Calculations on Y₄Te₃Se₄ in C2/m, #12 with HSE yield a computed least direct gap of 2.22 eV.
With r2SCAN+rVV10, we obtain for Cd₃TeSe₂ in Cmc2₁, #36 a volume of 30.4 Å³ per atom.
Calculations on a (110)-oriented surface of Li₂CuCoO₄ in Imma, #74 with r²SCAN yield an adsorption energy of whole H2 in r2SCAN of -0.12 eV.
Calculations on Ta₂W₃Mo₄ in P3̄m1, #164 with r²SCAN yield a magnetic moment of 0.00 μB per atom.
With r2SCAN+rVV10, we obtain for a (301)-oriented surface of SnSe₂ in I4/mcm, #140 a surface energy of 0.31 J/m².
With HSE, we obtain for TaVO5 in Pnma a computed band gap of 3.55 eV.
Calculations on AgZn₂F₅ in Cmcm, #63 with r2SCAN+rVV10 yield a density of 5.50 g/cm³, an energy above competing phases of 42 meV/atom and a cohesive energy of 3.59 eV/atom.
With r²SCAN, we obtain for CaHo₂ZrN₄ in Fmm2, #42 a formation energy of -1.86 eV per atom.
With r²SCAN, we obtain for Pd₅SiSb in P4/mmm, #123 a density of 10.25 g/cm³, an energy above competing phases of 3 meV/atom, a cohesive energy of 4.50 eV/atom and a states at Fermi level of 0.35 per eV per atom.
With r2SCANh, we obtain for NaAg₁₅Ga₁₆Te₈S₂₄ in P1, #1 a volume of 23.6 Å³ per atom.
With HSE, we obtain for La₃ZnAlS₇ in P6₃, #173 a formation energy of -1.95 eV per atom.
Calculations on the (110) surface of Sr2Ni9Ga in Cmmm with r²SCAN yield a surface energy of 1.44 J/m².